Computed values

* amorphous In₂O₃ (a-In₂O₃), H atom (of a hydroxyl; nearest O at 0.968 and 2.20 Å; its O has In at 2.08 Å (which has 4 O), In at 2.31 Å (5 O)) at interstitial H (charge -1; as a hydroxyl; nearest metals In at 2.7 Å, In at 2.8 Å, In at 2.9 Å, In at 3.2 Å and In at 3.7 Å): HSE06 on r2SCAN geometries (remark: such values missed their lab check, which had only other elements; a learned potential made the glass; metals trap two of the electrons, and in HSE06 such forms are almost never as stable as charge +1) quadrupole coupling C_Q of ²H 0.293 MHz, field-gradient asymmetry η 0.02
* a-InGaZnO (In:Ga:Zn = 3:2:1), H atom (of a hydroxyl; nearest O at 0.979 and 2.13 Å; its O has In at 2.16 Å (which has 6 O), In at 2.30 Å (5 O), In at 2.37 Å (6 O)) at interstitial H (charge +1; as a hydroxyl; nearest metals In at 2.5 Å, In at 2.5 Å, In at 2.6 Å, In at 3.1 Å and Ga at 3.3 Å): HSE06 on r2SCAN geometries (remark: such values missed their lab check, which had only other elements; a learned potential made the glass) quadrupole coupling C_Q of ²H 0.259 MHz, field-gradient asymmetry η 0.06
* a-InGaZnO (In:Ga:Zn = 1:1:4), H atom (neighbours Zn at 1.86 Å (which has 4 O), In at 1.91 Å (5 O), Zn at 2.17 Å (4 O); nearest O at 2.52 and 2.57 Å) at interstitial H (charge -1; as H on metal; nearest metals Zn at 1.9 Å, In at 1.9 Å, Zn at 2.2 Å, Zn at 2.5 Å and Zn at 3.2 Å): DFT (r2SCAN) (remark: such values missed their lab check, which had only other elements; a learned potential made the glass; usually not the lowest form at this charge; includes a lasting rearrangement of the glass) quadrupole coupling C_Q of ²H -0.030 MHz, field-gradient asymmetry η 0.78
* a-InGaZnO (In:Ga:Zn = 2:1:3), H atom (neighbours Zn at 1.65 Å (which has 3 O), Zn at 1.67 Å (3 O); nearest O at 2.69 and 2.85 Å) at an O vacancy holding two H (charge +2; as one H on metal and a hydroxyl; the missing O was bonded to 1 Ga and 3 Zn; nearest metals Zn at 1.9 Å, Zn at 2.0 Å, Zn at 2.3 Å, Ga at 3.1 Å and Zn at 3.4 Å): LAK on r2SCAN geometries (remark: such values missed their lab check, which had only other elements; a learned potential made the glass) quadrupole coupling C_Q of ²H 0.059 MHz, field-gradient asymmetry η 0.62
* amorphous Ga₂O₃ (a-Ga₂O₃), H atom (of a hydroxyl; nearest O at 0.969 and 2.55 Å; its O has Ga at 1.87 Å (which has 4 O), Ga at 2.22 Å (5 O)) at interstitial H (charge +1; as a hydroxyl; nearest metals Ga at 2.4 Å, Ga at 2.7 Å, Ga at 3.1 Å, Ga at 3.3 Å and Ga at 3.3 Å): HSE06 on r2SCAN geometries (remark: such values missed their lab check, which had only other elements; a learned potential made the glass) quadrupole coupling C_Q of ²H 0.295 MHz, field-gradient asymmetry η 0.07
* a-InGaZnO (In:Ga:Zn = 5:1:3), H atom (of a hydroxyl; nearest O at 0.980 and 2.00 Å; its O has Zn at 1.98 Å (which has 4 O), In at 2.23 Å (6 O)) at interstitial H (charge -1; as a hydroxyl; nearest metals Zn at 2.4 Å, Zn at 2.5 Å, In at 2.7 Å, In at 3.0 Å and Zn at 3.1 Å): LAK on r2SCAN geometries (remark: such values missed their lab check, which had only other elements; a learned potential made the glass; it may ionize in a larger cell; metals trap two of the electrons, and in HSE06 such forms are almost never as stable as charge +1) quadrupole coupling C_Q of ²H 0.249 MHz, field-gradient asymmetry η 0.03
* amorphous In-Ga-Zn oxide (In:Ga:Zn = 2:1:2), H atom (of a hydroxyl; nearest O at 0.970 and 2.47 Å; its O has In at 2.12 Å (which has 6 O), In at 2.17 Å (5 O)) at interstitial H (charge -1; as a hydroxyl; nearest metals In at 2.6 Å, In at 2.6 Å, Zn at 2.8 Å, In at 2.9 Å and Zn at 3.1 Å): LAK on r2SCAN geometries (remark: such values missed their lab check, which had only other elements; a learned potential made the glass; it may ionize in a larger cell; metals trap two of the electrons, and in HSE06 such forms are almost never as stable as charge +1) quadrupole coupling C_Q of ²H 0.289 MHz, field-gradient asymmetry η 0.05
* a-InGaZnO (In:Ga:Zn = 10:1:1), H atom (neighbours Zn at 1.65 Å (which has 3 O), In at 1.99 Å (5 O); nearest O at 2.65 and 2.68 Å) at an O vacancy holding one H (charge -1; as H on metal; the missing O was bonded to 3 In and 1 Zn; nearest metals In at 2.1 Å, In at 2.1 Å, Zn at 2.2 Å, In at 2.6 Å and Zn at 3.7 Å): LAK on r2SCAN geometries (remark: such values missed their lab check, which had only other elements; a learned potential made the glass; it may ionize in a larger cell; metals trap two of the electrons, and in HSE06 such forms are almost never as stable as charge +1) quadrupole coupling C_Q of ²H 0.059 MHz, field-gradient asymmetry η 0.41
* amorphous InGaZnO₄ (a-InGaZnO₄), H atom (neighbours Ga at 1.52 Å (which has 3 O); nearest O at 2.32 and 2.63 Å) at an O vacancy holding one H (charge -1; as H on metal; the missing O was bonded to 1 In, 1 Ga and 1 Zn; nearest metals Zn at 1.7 Å, In at 1.9 Å, Ga at 2.3 Å, Ga at 2.6 Å and Ga at 3.1 Å): HSE06 on r2SCAN geometries (remark: such values missed their lab check, which had only other elements; a learned potential made the glass; it may ionize in a larger cell; metals trap two of the electrons, and in HSE06 such forms are almost never as stable as charge +1) quadrupole coupling C_Q of ²H 0.083 MHz, field-gradient asymmetry η 0.06
* a-InGaZnO (In:Ga:Zn = 4:2:3), H atom (neighbours Zn at 1.58 Å (which has 3 O), Ga at 1.76 Å (4 O); nearest O at 2.35 and 2.44 Å) at an O vacancy with one H 3.7 Å away (charge -1; as H on metal; the missing O was bonded to 1 In, 1 Ga and 2 Zn; the metals nearest to the vacant site are Zn at 1.6 Å, In at 2.0 Å, In at 2.2 Å, Zn at 2.3 Å and Ga at 3.0 Å): DFT (r2SCAN) (remark: such values missed their lab check, which had only other elements; a learned potential made the glass; it may ionize in a larger cell; metals trap two of the electrons, and in HSE06 such forms are almost never as stable as charge +1) quadrupole coupling C_Q of ²H 0.088 MHz, field-gradient asymmetry η 0.20
* amorphous Ga-Zn-O with Ga:Zn = 2:1, H atom (neighbours Zn at 1.65 Å (which has 3 O), Ga at 1.69 Å (4 O); nearest O at 2.44 and 2.52 Å) at interstitial H (charge -1; as H on metal; nearest metals Zn at 1.7 Å, Ga at 1.7 Å, Ga at 2.8 Å, Ga at 3.0 Å and Ga at 3.4 Å): DFT (r2SCAN) (remark: such values missed their lab check, which had only other elements; a learned potential made the glass; usually not the lowest form at this charge) quadrupole coupling C_Q of ²H 0.061 MHz, field-gradient asymmetry η 0.47
* a-InGaZnO (In:Ga:Zn = 3:1:1), H atom (of a hydroxyl; nearest O at 0.979 and 2.14 Å; its O has Ga at 1.90 Å (which has 4 O), In at 2.25 Å (6 O)) at interstitial H (charge -1; as a hydroxyl; nearest metals Ga at 2.5 Å, In at 2.6 Å, In at 2.6 Å, Ga at 2.6 Å and In at 3.1 Å): DFT (r2SCAN) (remark: such values missed their lab check, which had only other elements; a learned potential made the glass; metals trap two of the electrons, and in HSE06 such forms are almost never as stable as charge +1) quadrupole coupling C_Q of ²H 0.253 MHz, field-gradient asymmetry η 0.07
* amorphous In-Zn-O with In:Zn = 2:1, H atom (of a hydroxyl; nearest O at 0.973 and 2.04 Å; its O has Zn at 1.96 Å (which has 4 O), Zn at 1.97 Å (4 O), In at 2.46 Å (5 O)) at interstitial H (charge -1; as a hydroxyl; nearest metals Zn at 2.3 Å, Zn at 2.4 Å, Zn at 2.7 Å, In at 2.7 Å and In at 3.0 Å): HSE06 on r2SCAN geometries (remark: such values missed their lab check, which had only other elements; a learned potential made the glass; it may ionize in a larger cell; metals trap two of the electrons, and in HSE06 such forms are almost never as stable as charge +1) quadrupole coupling C_Q of ²H 0.269 MHz, field-gradient asymmetry η 0.06
* amorphous Ga-Zn-O with Ga:Zn = 1:5, H atom (neighbours Zn at 1.63 Å (which has 3 O), Zn at 1.85 Å (3 O); nearest O at 2.93 and 3.01 Å) at an O vacancy holding one H (charge +1; as H on metal; the missing O was bonded to 4 Zn; nearest metals Zn at 1.8 Å, Zn at 1.9 Å, Zn at 2.6 Å, Zn at 2.7 Å and Zn at 3.1 Å): HSE06 on r2SCAN geometries (remark: such values missed their lab check, which had only other elements; a learned potential made the glass) quadrupole coupling C_Q of ²H 0.060 MHz, field-gradient asymmetry η 0.31
* amorphous Ga-Zn oxide (Ga:Zn = 1:2), H atom (neighbours Ga at 1.67 Å (which has 4 O), Zn at 1.97 Å (3 O); nearest O at 2.65 and 2.73 Å) at an O vacancy holding one H (charge +1; as H on metal; the missing O was bonded to 1 Ga and 3 Zn; nearest metals Ga at 1.9 Å, Zn at 2.0 Å, Zn at 2.5 Å, Zn at 2.6 Å and Zn at 3.5 Å): DFT (r2SCAN) (remark: such values missed their lab check, which had only other elements; a learned potential made the glass) quadrupole coupling C_Q of ²H 0.059 MHz, field-gradient asymmetry η 0.13
* amorphous In-Ga-Zn oxide (In:Ga:Zn = 2:3:1), H atom (neighbours In at 1.78 Å (which has 4 O), Ga at 1.94 Å (4 O); nearest O at 2.36 and 2.42 Å) at an O vacancy with one H 2.6 Å away (charge -1; as H on metal; the missing O was bonded to 3 In; the metals nearest to the vacant site are In at 1.5 Å, In at 2.0 Å, In at 2.3 Å, Ga at 3.1 Å and Zn at 3.2 Å): LAK on r2SCAN geometries (remark: such values missed their lab check, which had only other elements; a learned potential made the glass; metals trap two of the electrons, and in HSE06 such forms are almost never as stable as charge +1) quadrupole coupling C_Q of ²H 0.049 MHz, field-gradient asymmetry η 0.57